Simulation summary

Q: What does r²SCAN give for NaYAs2O7 (space group C2)?
A: The hole mass (along b) is 3.0 m_e, the hole mass (at 22° from the normal to the ab plane) is 4.7 m_e and the hole mass (at 9° from [10−1]) is 8.6 m_e.

Q: What does r2SCAN+rVV10 give for ordered WTe0.5Se1.5 (space group P3m1)?
A: The hole mass (in the ab plane) is 0.84 m_e and the hole mass (along c) is 2.3 m_e.